Computed values

We ran GGA-PBE on Ho2SmFe2Ga7 [Amm2] and found that its ΔHf is -0.45 eV/atom.
When C2Ge3Si7 [Cm] is calculated with GGA-PBEsol, the ΔHf is 0.49 eV/atom.
When Co3Ni2Si10 [Immm] is calculated with GGA-PBE, the ΔHf is -0.46 eV/atom.
We ran SevenNet-l3i5 (machine-learned potential) on La2YAl3O9 [Cmmm] and found that its ΔHf is -3.27 eV/atom.
When W3Co2Ni [P-3m1] is calculated with SevenNet-0 (machine-learned potential), the ΔHf is 0.01 eV/atom.
When Al4TeSeS2 [P3m1] (12% unlike-species pairs, P3m1 ordering) is calculated with PBE+D3(BJ), the ΔHf is -0.64 eV/atom.
We ran rev-vdW-DF2 on Ti3MoSe4Te4 [P3m1] and found that its ΔHf is -0.71 eV/atom.
When PtNiGe [Pmn21] is calculated with PET-OMat-S (machine-learned potential), the ΔHf is -0.30 eV/atom.